r2SCAN+rVV10 gives Cs₂SiSe₃ (C2/m, #12) a mean Bader charge on cesium atoms of 0.80 e, a mean Bader charge on silicon atoms of 2.22 e and a mean Bader charge on selenium atoms of -1.27 e.
r2SCAN+U+rVV10 predicts that V₃SI₃Br₄ (Cm, #8) has a mean Bader charge on vanadium atoms of 1.53 e, a mean Bader charge on sulfur atoms of -0.96 e, a mean Bader charge on iodine atoms of -0.43 e and a mean Bader charge on bromine atoms of -0.58 e.
r2SCAN+rVV10 gives C₄H₆ClN₃Zn (P2₁/c, #14) a mean Bader charge on zinc atoms of 1.23 e, a mean Bader charge on carbon atoms of 0.53 e, a mean Bader charge on nitrogen atoms of -1.03 e, a mean Bader charge on hydrogen atoms of 0.07 e and a mean Bader charge on chlorine atoms of -0.68 e.
r2SCAN predicts that ThCr₂Si₂ (I4/mmm, #139) has a mean Bader charge on thorium atoms of 1.69 e, a mean Bader charge on chromium atoms of 0.42 e and a mean Bader charge on silicon atoms of -1.27 e.